First-principles data

Calculations on melt-quenched amorphous Si63C29N8 (ρ = 2.668 g/cm³) with r2SCAN with HSE06's shift (remark: a learned potential made the glass; this method failed a lab check: refractive index) yield a refractive index at 633 nm of 3.345.

With r2SCAN with HSE06's shift, we obtain for melt-quenched amorphous H20N12Si68 (ρ = 2.341 g/cm³) (remark: a learned potential made the glass; this method failed a lab check: refractive index) a refractive index at 633 nm of 3.730.

Calculations on melt-quenched amorphous SnO2–Ga2O3–MgO (60.8 mol% SnO2, 17 mol% Ga2O3, 22.2 mol% MgO) with r2SCAN with HSE06's shift (remark: a learned potential made the glass) yield a refractive index at 633 nm of 1.970.

Calculations on melt-quenched amorphous Ga2O3-In2O3-SnO2 (molar ratio 36.1:27.9:36.1) with r2SCAN with HSE06's shift (remark: a learned potential made the glass) yield a refractive index at 633 nm of 2.023.

With r2SCAN with HSE06's shift, we obtain for melt-quenched amorphous H22N9Si69 (ρ = 2.004 g/cm³) (remark: a learned potential made the glass; this method failed a lab check: refractive index) a refractive index at 633 nm of 3.457.

With r2SCAN with HSE06's shift, we obtain for melt-quenched amorphous Ga2O3-In2O3 (molar ratio 50:50) (remark: a learned potential made the glass) a refractive index at 633 nm of 2.009.

Calculations on melt-quenched amorphous In2O3-SnO2 (molar ratio 56.2:43.8) with r2SCAN with HSE06's shift (remark: a learned potential made the glass) yield a refractive index at 633 nm of 2.134.

With r2SCAN with HSE06's shift, we obtain for amorphous Sn64Zn22Ge14 oxide (remark: a learned potential made the glass) a refractive index at 633 nm of 2.059.

Calculations on melt-quenched amorphous Ga2O3-ZnO-In2O3 (molar ratio 27.8:49.6:22.6) with r2SCAN with HSE06's shift (remark: a learned potential made the glass) yield a refractive index at 633 nm of 2.011.

With r2SCAN with HSE06's shift, we obtain for amorphous Sn54In37Mg9 oxide (remark: a learned potential made the glass) a refractive index at 633 nm of 2.087.

With r2SCAN with HSE06's shift, we obtain for amorphous Sn57Zn43 oxide (remark: a learned potential made the glass) a refractive index at 633 nm of 2.084.

Calculations on melt-quenched amorphous ZnO-In2O3-SnO2 (molar ratio 60.5:23.5:16) with r2SCAN with HSE06's shift (remark: a learned potential made the glass) yield a refractive index at 633 nm of 2.127.

With r2SCAN with HSE06's shift, we obtain for melt-quenched amorphous SnO2-In2O3 (molar ratio 77.3:22.7) (remark: a learned potential made the glass) a refractive index at 633 nm of 2.104.

With r2SCAN with HSE06's shift, we obtain for melt-quenched amorphous SnO2–Ga2O3 (82.4 mol% SnO2, 17.6 mol% Ga2O3) (remark: a learned potential made the glass) a refractive index at 633 nm of 2.023.

Calculations on melt-quenched amorphous In2O3-SnO2 (molar ratio 36.1:63.9) with r2SCAN with HSE06's shift (remark: a learned potential made the glass) yield a refractive index at 633 nm of 2.110.

With r2SCAN with HSE06's shift, we obtain for melt-quenched amorphous ZnO–SiO2–SnO2 (60 mol% ZnO, 22 mol% SiO2, 18 mol% SnO2) (remark: a learned potential made the glass) a refractive index at 633 nm of 1.870.

Calculations on melt-quenched amorphous ZnO-SnO2-In2O3 (molar ratio 48.6:40.9:10.5) with r2SCAN with HSE06's shift (remark: a learned potential made the glass) yield a refractive index at 633 nm of 2.101.

Calculations on amorphous In53Ga18Zn15Sn14 oxide with r2SCAN with HSE06's shift (remark: a learned potential made the glass) yield a refractive index at 633 nm of 2.080.

With r2SCAN with HSE06's shift, we obtain for melt-quenched amorphous In2O3-SnO2-Ga2O3 (molar ratio 42:47.3:10.7) (remark: a learned potential made the glass) a refractive index at 633 nm of 2.100.

Calculations on melt-quenched amorphous SiO2–La2O3–BaO (59.4 mol% SiO2, 14.3 mol% La2O3, 26.3 mol% BaO) with r2SCAN with HSE06's shift (remark: a learned potential made the glass) yield a refractive index at 633 nm of 1.704.

With r2SCAN with HSE06's shift, we obtain for melt-quenched amorphous In2O3-ZnO-SnO2 (molar ratio 47.1:32.4:20.6) (remark: a learned potential made the glass) a refractive index at 633 nm of 2.131.

Calculations on amorphous In51Ga31Sn18 oxide with r2SCAN with HSE06's shift (remark: a learned potential made the glass) yield a refractive index at 633 nm of 2.060.

Calculations on melt-quenched amorphous In2O3-Ga2O3-SnO2 (molar ratio 38.2:24.4:37.4) with r2SCAN with HSE06's shift (remark: a learned potential made the glass) yield a refractive index at 633 nm of 2.060.

With r2SCAN with HSE06's shift, we obtain for melt-quenched amorphous Si85N5O10 (at.%, ρ = 2.353 g/cm³) (remark: a learned potential made the glass; this method failed a lab check: refractive index) a refractive index at 633 nm of 3.973.

With r2SCAN with HSE06's shift, we obtain for melt-quenched amorphous ZnO–HfO2–Ga2O3 (66.7 mol% ZnO, 30.8 mol% HfO2, 2.6 mol% Ga2O3) (remark: a learned potential made the glass) a refractive index at 633 nm of 2.024.

With r2SCAN with HSE06's shift, we obtain for melt-quenched amorphous SnO2–ZnO–Ga2O3 (62.4 mol% SnO2, 30.1 mol% ZnO, 7.5 mol% Ga2O3) (remark: a learned potential made the glass) a refractive index at 633 nm of 2.025.

Calculations on melt-quenched amorphous SnO2–SiO2–Ga2O3 (73.3 mol% SnO2, 22 mol% SiO2, 4.7 mol% Ga2O3) with r2SCAN with HSE06's shift (remark: a learned potential made the glass) yield a refractive index at 633 nm of 1.918.

Calculations on amorphous Zn35In33Ga32 oxide with r2SCAN with HSE06's shift (remark: a learned potential made the glass) yield a refractive index at 633 nm of 2.041.

Calculations on melt-quenched amorphous Al2O3–MgO–La2O3 (42.9 mol% Al2O3, 49.6 mol% MgO, 7.5 mol% La2O3) with r2SCAN with HSE06's shift (remark: a learned potential made the glass) yield a refractive index at 633 nm of 1.735.

With r2SCAN with HSE06's shift, we obtain for amorphous In65Sn24Ga11 oxide (remark: a learned potential made the glass) a refractive index at 633 nm of 2.110.

Calculations on melt-quenched amorphous SnO2–ZnO–GeO2 (40 mol% SnO2, 40 mol% ZnO, 20 mol% GeO2) with r2SCAN with HSE06's shift (remark: a learned potential made the glass) yield a refractive index at 633 nm of 1.983.

Calculations on amorphous Si69La25Zn6 oxide with r2SCAN with HSE06's shift (remark: a learned potential made the glass) yield a refractive index at 633 nm of 1.653.